r2SCAN+D3(BJ) gives W2SnS6 in P3m1 (-3% biaxial strain in the (0001) plane) a strain energy per atom of 32.76 meV atom⁻¹ and a mean in-plane stress σ<sub>∥</sub> (positive = tensile) of -9.292 GPa.
CHGNet 0.3.0 (machine-learned potential) gives NiAs-type AlAs in P63/mmc (-2% biaxial strain in the (0001) plane) a strain energy per atom of 4.968 meV atom⁻¹ and a mean in-plane stress σ<sub>∥</sub> (positive = tensile) of -1.768 GPa.
GFN1-xTB (tight binding) gives titanium dioxide-B (+2.25% shear strain between [001] and [010]) a strain energy per atom of 1.175 meV atom⁻¹ and a shear component of the stress tensor of 1.588 GPa.
OFR2 predicts that Hg4Se3Te in R3m (+1% biaxial strain in the (0001) plane) has a strain energy per atom of 1.427 meV atom⁻¹ and a mean in-plane stress σ<sub>∥</sub> (positive = tensile) of 0.764 GPa.
DFT-r2SCAN gives H-type La2Si2O7 in P-1 (+1.5% uniaxial strain along [010]) a strain energy per atom of 1.332 meV atom⁻¹ and an axial stress under uniaxial loading (tensile positive) of 2.133 GPa.
PET-OMAD-S (machine-learned potential) gives yttrium scandium gallium oxide (Y<sub>5</sub>ScGa<sub>2</sub>O<sub>2</sub>) in Amm2, #38 (+4.5% shear strain between [010] and [100]) a strain energy per atom of 6.516 meV atom⁻¹ and a shear component of the stress tensor of 2.377 GPa.
CHGNet 0.3.0 (machine-learned potential) predicts that MnFe2Si in Fm-3m (-1% biaxial strain in the (001) plane) has a strain energy per atom of 0.331 meV atom⁻¹ and a mean in-plane stress σ<sub>∥</sub> (positive = tensile) of -0.664 GPa.
BEEF-vdW predicts that Pt<sub>3</sub>TiTeSe<sub>7</sub> in Cm, #8 (+1.6% biaxial strain in the (001) plane, other dimensions held) (remark: doubtful: it relaxed to a cell whose proportions differ from the given one's by over 8%) has a strain energy per atom of 2.002 meV atom⁻¹ and a mean in-plane stress σ<sub>∥</sub> (positive = tensile) of 0.839 GPa.